First-principles data

In5GaP4As2 (space group P-4m2, No. 115), germanium-for-indium substitution (GeIn) (next to 2 As and 2 P), 1 in 10
functional: PET-OMat-S (machine-learned potential)
substitution energy: 0.7 eV

MgMn5O8 (space group I-4m2, No. 119), iron-for-manganese substitution (FeMn) (site 1 of 2), 1 in 10
functional: DFT-PBEsol
remark: not the ground state
substitution energy: 1.1 eV

WSi4C5 (space group R3m, No. 160), tin-for-silicon substitution (SnSi) (site 4 of 4), 1 in 16
functional: PET-MAD-S 1.6 (machine-learned potential)
remark: doubtful: the cells may differ in a second way, such as a distortion that only some of them made, so their differences needn't come from the stated change
substitution energy: 3.3 eV

enargite-type Cu3SbS4, cadmium-for-antimony substitution (CdSb), 1 in 4
functional: DFT-PBEsol
substitution energy: -0.4 eV

La2Ag3InAl4 (space group P-4m2), Li substituting for Ag (5-fold site), 1 in 12
functional: DFT-PBEsol
substitution energy: 0.8 eV

Y5Zn2Bi (space group I4/mcm), In substituting for Zn, 1 in 8
functional: DFT-HSE06
remark: doubtful: it includes the strain energy of another functional's geometry
substitution energy: -0.4 eV

HfTi3C2N2 (space group P4/mmm, No. 123), molybdenum-for-titanium substitution (MoTi) (next to 4 C and 2 N), 1 in 12
functional: DFT-PBEsol
substitution energy: 2.1 eV

2H delafossite YCuO2, gold-for-copper substitution (AuCu), 1 in 8
functional: r2SCAN+rVV10
remark: doubtful: it includes the strain energy of another functional's geometry
substitution energy: 0.7 eV

PdAgSn4 (space group P4/mmm, No. 123), lead-for-tin substitution (PbSn), 1 in 16
functional: DFT-HSE06
substitution energy: 0.1 eV

NbAs (space group I41md, No. 109), indium-for-niobium substitution (InNb), 1 in 18
functional: SevenNet-0+D3(BJ) (machine-learned potential)
substitution energy: 2.6 eV

stannite-type Cu2HgSnTe4, sodium-for-mercury substitution (NaHg), 1 in 4
functional: r2SCAN+SOC
substitution energy: -0.9 eV

Ca2Bi2O7 (space group Imma, No. 74), molybdenum-for-bismuth substitution (MoBi) (site 2 of 2), 1 in 8
functional: DFT-r2SCAN
remark: doubtful
substitution energy: -4.7 eV

HfCrCo (space group Amm2, No. 38), manganese-for-cobalt substitution (MnCo) (next to 2 Co, 4 Cr and 6 Hf), 1 in 12
functional: PET-OMat-S (machine-learned potential)
substitution energy: 0.1 eV

Hf3ZrRh2 (space group P4mm, No. 99), niobium-for-zirconium substitution (NbZr), 1 in 4
functional: r2SCAN+SOC
substitution energy: 0.4 eV

MgCr3VS8 (space group R3m, No. 160), lead-for-chromium substitution (Pb_Cr), 1 in 6
functional: TM
remark: doubtful: it includes the strain energy of another functional's geometry
substitution energy: 2.0 eV

V6PdSb (space group Pm-3, No. 200), silver-for-palladium substitution (Ag_Pd), 1 in 4
functional: PET-OMat-S (machine-learned potential)
substitution energy: 1.5 eV

Hf3Ir2CuAl3 (space group P31m), Au substituting for Ir, 1 in 6
functional: PET-MAD-S 1.6 (machine-learned potential)
substitution energy: 1.1 eV

Ca3YAl8 (space group P3m1, No. 156), titanium-for-calcium substitution (TiCa) (next to 12 Al and 4 Ca), 1 in 9
functional: DFT-r2SCAN
substitution energy: 0.8 eV

MgSc2Zn (space group P4mm), Ga substituting for Zn, 1 in 8
functional: DFT-PBEsol
substitution energy: -0.5 eV

K3Ni2F7 (space group I4/mmm, No. 139), oxygen-for-fluorine substitution (OF) (site 3 of 3), 1 in 14
functional: DFT-PBEsol
remark: not the ground state
substitution energy: 2.3 eV

ilmenite-type MgGeO3 (space group R-3), Te substituting for Mg, 1 in 8
functional: MACE-MPA-0 (machine-learned potential)
substitution energy: 7.6 eV

3R-AgInO2, scandium-for-indium substitution (ScIn), 1 in 7
functional: DFT (LDA)
remark: doubtful: it includes the strain energy of another functional's geometry
substitution energy: -4.8 eV

2H-MoTe2 (space group P63/mmc, No. 194), germanium-for-molybdenum substitution (GeMo), 1 in 8
functional: DFT-HSE06
remark: doubtful: it includes the strain energy of another functional's geometry
substitution energy: 3.8 eV

BaPtAs2O8 (space group C2/m, No. 12), antimony-for-arsenic substitution (SbAs), 1 in 6
functional: BLYP
remark: doubtful: it includes the strain energy of another functional's geometry
substitution energy: 0.5 eV

W2TiMoSe8 (space group Cm), Nb substituting for W (site 2 of 2), 1 in 4
functional: r2SCAN+D3(BJ)-ATM
remark: doubtful: it includes the strain energy of another functional's geometry
substitution energy: -1.0 eV

WC-type NbN (space group P-6m2, No. 187), copper-for-niobium substitution (CuNb), 1 in 18
functional: DFT-r2SCAN
substitution energy: 4.1 eV

rock-salt ScS, oxygen-for-sulfur substitution (OS), 1 in 16
functional: DFT-PBEsol
substitution energy: -1.0 eV

Sr3CaO4 (space group Pm-3m), F substituting for O (next to 6 Sr), 1 in 16
functional: SevenNet-0 (machine-learned potential)
substitution energy: -0.5 eV

In5Ga2P5As2 (space group Imm2, No. 44), silicon-for-arsenic substitution (SiAs) (next to 4 In), 1 in 4
functional: r2SCAN-L
remark: doubtful: it includes the strain energy of another functional's geometry
substitution energy: 1.6 eV

TiAl3 (space group C2/m, No. 12), zirconium-for-titanium substitution (ZrTi), 1 in 9
functional: r2SCAN+SOC
substitution energy: 0.3 eV

wurtzite MgTe, iron-for-magnesium substitution (FeMg), 1 in 24
functional: r2SCAN+rVV10
remark: doubtful: the run may have ended in a false, metastable or unconverged electronic or spin state
substitution energy: 2.7 eV

TaWS2Se2 (space group P3m1, No. 156), indium-for-tungsten substitution (InW), 1 in 4
functional: TPSS
remark: doubtful: it includes the strain energy of another functional's geometry
substitution energy: 3.9 eV